Simulation summary

Crystal  Space group  Case  Theory  Remark  Result
supported Pd_3 cluster on a graphene sheet  -  lowest-lying isomer found, unreacted with the support  r2SCAN+rVV10  this method missed its lab check; this method wrongly makes the bulk metal magnetic  E/atom above the bulk metal 2.44 eV
scandium trialuminide (Al3Sc)  Pm-3m  -  PBEsol on rescaled r2SCAN geometries  not checked against measurements  ballistic conductance per cross-sectional area of the bulk crystal for [10-1] transport at 300 K 0.576 ×10¹⁵ S/m²
gas-phase silylation reaction WCl5 + SiHCl3 → W(SiCl3)Cl4 + HCl  -  -  ωB97X-D3(BJ)  -  W–Cl bond distance (reacting bond, first reactant) 2.30 angstrom; MBO(W–Cl) for the reacting bond in the first reactant 1.10; Hirshfeld charge q_W in reactant 1 0.51 e; length of the reacting H–Si bond in the second reactant 1.47 angstrom; Mayer bond order of the second reactant's reacting hydrogen–silicon bond 0.94
reaction WHCl4(g) + e⁻ → WHCl3⁺(g) + Cl⁻(g) + e⁻  -  -  r2SCAN-D4//ωB97X-D3(BJ)  not checked against measurements  0 K thermochemical limit for the reaction 7.60 eV
solid Ti(C4H12AsClN2)(NMe2)Cl3 (C4H12AsClN2 has SMILES CN(C)[As](Cl)N(C)C)  -  molecular crystal, space group P21/c, 4 formula units per primitive cell  r2SCAN+rVV10//rev-vdW-DF2  the same calculation in rev-vdW-DF2 missed its lab check on differences between like compounds  sublimation energy excluding zero-point and thermal contributions 134.4 kJ/mol; subl. enthalpy (298 K, ΔE_static − 2RT approximation) 129.4 kJ/mol
bare Ru(0001)  -  C atom (in C2H6N; bonded to 3 H and N; one of 2 alike) of reacted Sn(NMe2)4 (split into C6H18N3Sn (on Ru) and C2H6N (on Ru)), coverage 0.99 per nm²  r2SCAN+rVV10  other products may be lower  minimum bond distance r_min(C–H) 1.10 angstrom; largest bond length d(C–H) 1.11 angstrom; C–N bond length 1.46 angstrom; height relative to the topmost heavy atom of the surface before adsorption 2.7 angstrom
2H-tungsten(IV) sulfide  -  rhodium substitutional on tungsten  r2SCAN+rVV10  the spin is unsure; a lower state may be missing  number of unpaired electrons (q = -2) 1; on-site magnetic moment of Rh in the -2 charge state, integrated over the PAW sphere 0.16 μ_B
W solute atom at the [1-10]-axis Σ3 symmetric tilt CSL boundary on the (112) plane of bcc Mo  -  one segregated atom for every 0.73 nm² of boundary  PBEsol  only its sign in r2SCAN was checked against measurements  Rice-Wang ΔW_sep per solute, most favorable free-surface site on either side of the fracture (< 0 embrittling) 0.01 eV